GGA-PBEsol run on BaFe2Al6Si3 in P6/mmm finished: square-wire resistivity ρ (w = 8 nm, T = 300 K) = 61.3 uOhm cm
GGA-PBEsol run on Pt2ZnAl2Si in P-4m2, No. 115 finished: square-wire resistivity ρ (w = 8 nm, T = 300 K) = 22.3 uOhm cm
GGA-PBEsol run on ThMgGe in I4/mmm, No. 139 finished: square-wire resistivity ρ (w = 8 nm, T = 300 K) = 32.8 uOhm cm
GGA-PBEsol run on YCu2Ge2 in I4/mmm, No. 139 finished: square-wire resistivity ρ (w = 8 nm, T = 300 K) = 30.9 uOhm cm
GGA-PBEsol run on ScH in P-3m1 finished: square-wire resistivity ρ (w = 8 nm, T = 300 K) = 35.3 uOhm cm
GGA-PBEsol run on ZrTa2Tc2Os in Cmmm finished: square-wire resistivity ρ (w = 8 nm, T = 300 K) = 17.8 uOhm cm
GGA-PBEsol run on NaPdSb in Cmcm, No. 63 finished: square-wire resistivity ρ (w = 8 nm, T = 300 K) = 121.1 uOhm cm
GGA-PBEsol run on Th2Hg in I4/mcm, No. 140 finished: square-wire resistivity ρ (w = 8 nm, T = 300 K) = 36.8 uOhm cm
GGA-PBEsol run on NaZr2CS2 in P-3m1 finished: square-wire resistivity ρ (w = 8 nm, T = 300 K) = 33.1 uOhm cm
GGA-PBEsol run on RaRh2Si2 in I4/mmm, No. 139 finished: square-wire resistivity ρ (w = 8 nm, T = 300 K) = 26.8 uOhm cm
GGA-PBEsol run on Li2AuZn in F-43m finished: square-wire resistivity ρ (w = 8 nm, T = 300 K) = 20.8 uOhm cm
GGA-PBEsol run on PtHg4 in Im-3m, No. 229 finished: square-wire resistivity ρ (w = 8 nm, T = 300 K) = 50.8 uOhm cm
GGA-PBEsol run on Hf2BTe in P6_3/mmc, No. 194 finished: square-wire resistivity ρ (w = 8 nm, T = 300 K) = 42.2 uOhm cm
GGA-PBEsol run on SrCuH3 in Pm-3m, No. 221 finished: square-wire resistivity ρ (w = 8 nm, T = 300 K) = 98.3 uOhm cm
GGA-PBEsol run on LuYBi2 in R-3m, No. 166 finished: square-wire resistivity ρ (w = 8 nm, T = 300 K) = 81.7 uOhm cm
GGA-PBEsol run on Hf2MoTc in Fm-3m, No. 225 finished: square-wire resistivity ρ (w = 8 nm, T = 300 K) = 21.1 uOhm cm
GGA-PBEsol run on YNi2Al3 in P6/mmm, No. 191 finished: square-wire resistivity ρ (w = 8 nm, T = 300 K) = 22.3 uOhm cm
GGA-PBEsol run on ordered Hf0.5Ti0.5Ga in P4/mmm, No. 123 finished: square-wire resistivity ρ (w = 8 nm, T = 300 K) = 23.2 uOhm cm
GGA-PBEsol run on CaMg2Si2 in P4/mmm finished: square-wire resistivity ρ (w = 8 nm, T = 300 K) = 28.9 uOhm cm
GGA-PBEsol run on AlB2-type YB2 finished: square-wire resistivity ρ (w = 8 nm, T = 300 K) = 23.6 uOhm cm
GGA-PBEsol run on MAX-phase Ti2GeC finished: square-wire resistivity ρ (w = 8 nm, T = 300 K) = 26.5 uOhm cm
GGA-PBEsol run on L12 LuAl3 finished: square-wire resistivity ρ (w = 8 nm, T = 300 K) = 25.7 uOhm cm
GGA-PBEsol run on LiMgPdPt in F-43m, No. 216 finished: square-wire resistivity ρ (w = 8 nm, T = 300 K) = 17.1 uOhm cm
GGA-PBEsol run on AcAlSi in I4_1md, No. 109 finished: square-wire resistivity ρ (w = 8 nm, T = 300 K) = 105.8 uOhm cm